Within PBEsol, the band of the antisymmetric Mo-C stretch of C bonded to Mo and O (the lower in wavenumber of 2 such; 2 modes per cell) at the reacting site after the step Mo(CO)6 → Mo(CO)5* + CO on hydroxylated m-HfO2(-111) with 2.3 terminal and 2.3 bridging OH groups per nm² (1.3 nm² cell) (remark: such values missed their lab check in r2SCAN+rVV10; the product may have lower forms) is found to have an intensity-weighted mean harmonic frequency of 377 cm-1.

Within r²SCAN+rVV10, a 4-atom Mg cluster on Ag(111) (lowest flat-lying form) is found to have a minimum Mg-Mg interatomic distance in the cluster of 3.09 Å, a nearest-neighbor distance to a surface Ag atom of 2.66 Å, a net Bader charge of the cluster of 3.54 e, a net Hirshfeld spin moment of the cluster of 0.0 μB and a cluster adhesion energy referenced to the unrelaxed gas-phase cluster in its supported shape (positive means bound) of 5.82 eV.

AlAs (F-43m) with Zn on 6.25% of the Al sites (1.4×10²¹ cm⁻³) (periodic array of neutral dopants, at the undoped r2SCAN lattice, no spin-orbit coupling) was studied in r2SCAN (remark: not checked against measurements), where its EV − EF (undoped host with the same number of holes in jellium) equals 0.227 eV.

A C atom (bonded to 3 H and C; one of 2 alike) of intact adsorbed AlMe2(OiPr) on Si(100)-(2×1) with every dimer capped by one NH2 and one H, the NH2 groups aligned on one side of the row (coverage 0.85 per nm²) was studied in r²SCAN ΔSCF on r²SCAN+rVV10 geometries (remark: its lab check passed, but had no case like this), where its C 1s core-level binding energy (CLBE, from the surface's pre-adsorption vacuum level, aligned to one measured peak) equals 288.78 eV.